Computed values

| crystal | space group | case | functional | remark | result |
|---|---|---|---|---|---|
| Si | Fd-3m | Ag_Si at the 90° Shockley partial, Burgers vector 1/6⟨112⟩, line along ⟨110⟩, glide plane (111), core structure: glide set, with the double-period reconstruction, one defect per 15.4 Å of line | DFT-r2SCAN | - | d_min(Ag–X) in bulk, X = any neighboring atom, charge state 0 2.46 Å; Lowdin charge of Ag, bulk defect in charge state 0 0.69 e; Hirshfeld magnetic moment of Ag in the bulk in charge state 0 0.48 Bohr magnetons; relaxation volume in the bulk, charge state 0 4.9 Å^3 |
| single Ag impurity in hydrogenated a-SiC with 42% H | - | charge state +1, averaged over the lowest-energy site in each cell | DFT-r2SCAN | this method missed its lab check; the glass is a bond-switching model | d_min(Ag–X), X = any neighbouring atom 1.90 Å |
| Ge | Fd-3m | Ag_Ge at the 90° Shockley partial, Burgers vector 1/6⟨112⟩, line along ⟨110⟩, glide plane (111), core structure: glide set, with the single-period reconstruction, one defect per 16.1 Å of line | DFT-r2SCAN | - | distance between Ag and its closest neighboring atom at the core, charge -1 2.49 Å; Loewdin partial charge of the silver atom at the dislocation core, for overall defect charge -1 0.74 e; lowest-energy site to core center distance (q = -1) 1.3 Å; percentage excess in Voronoi volume, in the pristine core, at its preferred site in charge state -1 -0.6 % |
| CdTe | F-43m | interstitial silver at the 30° Shockley partial with an cadmium core, Burgers vector 1/6⟨112⟩, line along ⟨110⟩, glide plane (111), core structure: glide set, unreconstructed, one defect per 18.5 Å of line | DFT-r2SCAN | - | d_min(Ag–X) in bulk, X = any neighboring atom, charge state +1 2.89 Å; Lowdin charge of Ag, bulk defect in charge state +1 0.49 e |